[r2SCAN] O vacancy with added 2 H near the interface of SiO2 on Si(001) (model 2), 0.2 Å deep in a-SiO2, measured from interface 1 (remark: one site in one model; this method missed its lab check): Si-H bond distance, charge state 0 = 1.460 angstrom, harmonic Si-H bond-stretching frequency, q = 0 = 2329 cm^-1, anharmonic Si–H stretching frequency, charge state 0 = 2261 cm^-1, harmonic ν(Si-D) at q = 0 = 1676 cm^-1, anharmonic Si-D LVM wavenumber, q = 0 = 1641 cm^-1
[r2SCAN] N on Si's site with added H near the interface of pseudomorphic Si0.75Ge0.25 on Si(001), Si0.75Ge0.25 side of interface 1, d = 7.9 Å (remark: one site in one model; the passivant doesn't stay bonded at the defect; this method missed its lab check): Si-H bond distance, charge state 0 = 1.474 angstrom, harmonic Si-H bond-stretching frequency, q = 0 = 2239 cm^-1, anharmonic Si–H stretching frequency, charge state 0 = 2138 cm^-1, harmonic ν(Si-D) at q = 0 = 1611 cm^-1, anharmonic Si-D LVM wavenumber, q = 0 = 1560 cm^-1